r2SCAN ΔSCF on r2SCAN+rVV10 geometries run on distorted, bare (100) slab of cubic TaN, N atom (in C6H15NSi; bonded to 2 C and Si, and to Ta of the surface) of reacted SiH3(NiPr2) (split into C6H16NSi (on N and Ta) and H (on Ta)), at a coverage of 0.65/nm² (remark: not checked against measurements; the thin slab distorts; the surface is metastable, as it has a lower form; the slab is probably too thin, so it may be 0.4 eV off; other products may be lower) finished: core-level N 1s binding-energy shift (relative to N bonded to 2 C and Si in gaseous SiH3(NiPr2), after adding the adsorbate-free surface's work function) = -1.25 eV, initial-state part of the N 1s shift (relative to N bonded to 2 C and Si in gaseous SiH3(NiPr2), after adding the adsorbate-free surface's work function) = 1.10 eV, final-state (screening) part of the N 1s shift (relative to N bonded to 2 C and Si in gaseous SiH3(NiPr2), after adding the adsorbate-free surface's work function) = -2.35 eV
ωB97X-D3(BJ) run on gaseous SeO⁻, doublet, anion of: selenium monoxide finished: Hirshfeld charge on the Se atom = -0.50 e, Hirshfeld charge on the O atom = -0.50 e, Hirshfeld spin population on the Se atom = 0.58, Hirshfeld spin population on the O atom = 0.42
ωB97M-V/C-PCM//B3LYP-D4 run on the aqueous reaction HCl + Al(OH)2(OAlF2(H2O))(H2O) → AlF2Cl(H2O) + Al(OH)3(H2O), undissociated molecules at 1 mol/L in pure water, no explicit solvent (remark: checked against only a few measurements) finished: Gibbs energy of reaction at 25 °C = 20.5 kJ/mol
r²SCAN run on wurtzite GaN with In on 16.7% of the cation sites, (0001) film at -2% biaxial strain, one quasi-random Ga40In8N48 cell, single domain (remark: not checked against measurements) finished: piezoelectric constant e33 = 0.60 C/m², piezoelectric constant e31 = -0.64 C/m², piezoelectric constant e15 = -0.42 C/m², piezoelectric constant e31,f of a clamped film = -0.80 C/m²
r2SCAN+rVV10 run on Co(CO)3(NO) adsorbed on bare C54-TiSi2(001), coverage 0.64 per nm², intact (remark: partly dissociated, with a bond stretched by over 18%; the thin slab distorts; the surface is metastable, as it has a lower form; at best metastable, as a reacted form is lower in r2SCAN+rVV10) finished: shortest bond from adsorbate O to surface Ti = 2.07 Å, shortest bond from adsorbate C to surface Ti = 2.28 Å, shortest bond from adsorbate Co to surface Si = 2.30 Å, shortest bond from adsorbate N to surface Ti = 2.04 Å, shortest bond from adsorbate C to surface Si = 1.96 Å, shortest bond from adsorbate O to surface Si = 1.85 Å
rev-vdW-DF2 on r2SCAN+rVV10 geometries run on one Ru atom on defect-free freestanding single-layer InSe (remark: the same calculation in r2SCAN+rVV10 missed its lab check; may not be converged) finished: energy relative to the free atom (at the transition state for passing through) = -1.96 eV
HSE06 on r2SCAN geometries run on GaAs [P63mc], (0001) intrinsic stacking fault with ...ABABCBCB... stacking, repeat distance 49 Å finished: computed band gap without the fault = 1.354 eV
transition-state theory on ωB97M-V//r2SCAN+rVV10 run on amorphous SiO2 with 4.1 OH/nm², reaction [C4H12NSi]* + Ru(C6H6)(chd) → [C4H12NSi]Ru(C6H6)* + chd (Ru(C6H6)(chd) = (benzene)(1,3-cyclohexadiene)ruthenium) at a full inhibitor layer of bis(dimethylamino)dimethylsilane (bound by SiMe2(NMe2)2 + H* → SiC4H12N* + C2H7N; 2.1 per nm²), 10 Pa gas pressure, 1.45 nm² cell (remark: not checked against measurements; from a constrained structure, not a true saddle; one patch of a glass that a learned potential made; the slab has a lower form; the true top may be higher; with estimated vibrations) finished: log10 of the rate constant of the reaction from the adsorbed state in s⁻¹ (250 °C) = -19.4